Compound, Case, Method, Remark, "ΔEB(Zn 1s, initial state) with respect to the pristine-film Zn average [eV]", "Zn 1s binding energy shift without final-state effects, relative to the same atom in the absence of the defect [eV]"
reduced-density amorphous InGaZnO₄ (ρ = 5.53 g cm⁻³), "Zn atom (bonded to 4 O; 2.57 Å from the defect) at interstitial H (charge -1; as a hydroxyl; nearest metals Zn at 2.4 Å, Zn at 2.5 Å, Zn at 2.6 Å, In at 3.3 Å and Ga at 3.4 Å)", r²SCAN, "not checked against measurements; a learned potential made the glass; it may ionize in a larger cell; metals trap two of the electrons, and in HSE06 such forms are almost never as stable as charge +1; includes a lasting rearrangement of the glass; without the cell's charged background, about 0.2 eV higher per unit of positive charge; with the core hole its sign may differ", 0.40, 0.11